We ran PET-MAD on NiP3 (Im-3) (temperature: 1200) and found that its difference between the largest and the smallest expansion along the cell's axes, from 300 K to 1200 K, in dynamics under a universal potential is 0.0 10⁻⁶/K. We ran PET-MAD on Rb3Y18Sn4Se17 (C2/m) (temperature: 1200) and found that its difference between the largest and the smallest expansion along the cell's axes, from 300 K to 1200 K, in dynamics under a universal potential is 2.4 10⁻⁶/K.